Simulation summary

Ba2SnTe3(001) (C2/c), 13.6 Å film
functional: PBEsol
IP: 4.0 eV

ordered In0.5Ga1.5NSb(11-20) (R3m), 3.8 Å film
functional: HSE06
IP: 5.5 eV

Pb3Sn3S2Se4(10-10) (P-3m1), 10.9 Å film
functional: PBEsol
IP: 4.6 eV

ZnO (Pbca), (001) surface, 8.4 Å film
functional: HSEsol
IP: 6.9 eV
measured: ZnO (P63mc): ionisation energy = 8 eV (approximate)

Ba2Fe2OSe2F2(100) (I4/mmm), 4.1 Å film
functional: r²SCAN
IP: 4.2 eV

In2GaP2Sb(100) (I-4m2), 4.2 Å film
functional: HISS
IP: 5.1 eV

CoAs2O6(10-11) (P-31m), 6.1 Å film
functional: r²SCAN
remark: not the ground state
IP: 6.8 eV

Sr2RuH6 (Fm-3m), (110) surface, 5.3 Å film
functional: TPSS
IP: 3.8 eV

BiGaTeO6(11-20) (P312), 10.4 Å film
functional: HSEsol+SOC
IP: 7.8 eV

CaBiO2I(100) (I4mm), 8.0 Å film
functional: PBEsol
IP: 5.4 eV

CeH2P2O6 (P-3m1), sheet, 3 layers
functional: r2SCAN+D3(BJ)
IP: 7.0 eV

ordered HfS1.4Se0.6 (Cm), two-dimensional (2D) nanosheet, 2 layers
functional: HISS
IP: 6.9 eV

Sr2MgSb2(110) (Cmc21), 9.2 Å film
functional: LDA
IP: 3.3 eV

K2CuVSe4 (Fddd), (100) surface, 5.5 Å film
functional: HSE06
IP: 4.3 eV

RbHgBr3(001) (C2/m), 5.1 Å film
functional: PBEsol
IP: 6.6 eV

LiCrGe2O6(010) (C2/c), 8.5 Å film
functional: HSE06
IP: 6.8 eV

B4CO4(110) (I-4), 12.1 Å film
functional: r2SCAN+D4
IP: 7.2 eV

CaTiSb2(11-20) (R3m), 4.0 Å film
functional: r²SCAN
IP: 4.6 eV

Sr2ZnPBi(010) (P21/m), 4.5 Å film
functional: N12
IP: 3.7 eV

GeBiGaTe4 (C2/m), two-dimensional (2D) nanosheet, 2 layers
functional: HSE06
IP: 5.0 eV

Hg3STe2(010) (Cmc21), 7.7 Å film
functional: PBEsol
IP: 5.1 eV

Li4BaAs2(11-20) (R-3m), 11.1 Å film
functional: rev-vdW-DF2
IP: 3.8 eV

Cr2TeO6(001) (P42/mnm), 9.1 Å film
functional: PBEsol
IP: 6.4 eV

Zr2NiS4(010) (Cm), 3.6 Å film
functional: PBEsol
IP: 5.3 eV

GeO2, thin film exposing the (001) face, about 10 Å thick
functional: SCAN+rVV10
IP: 8.1 eV

KInO2(11-20) (P63/mmc), 8.3 Å film
functional: HISS
IP: 5.4 eV

ScOBr, neutral O vacancy in a sheet, 24-atom cell
functional: LDA
IP: 5.5 eV

ordered Cd0.5Zn0.5S(110) (Pmc21), 3.4 Å film
functional: HSE06
IP: 6.5 eV

ScSiSe3, sheet
functional: PBEsol
IP: 6.1 eV

PuBr3 (Cmcm), two-dimensional (2D) nanosheet, 1 layer
functional: HSE06+D3(BJ)
IP: 7.2 eV

SbBO3, two-dimensional (2D) nanosheet
functional: r2SCAN+D3(BJ)
IP: 6.1 eV

ordered Sb2Se2.5S0.5, two-dimensional (2D) nanosheet
functional: LDA
remark: doubtful
IP: 5.5 eV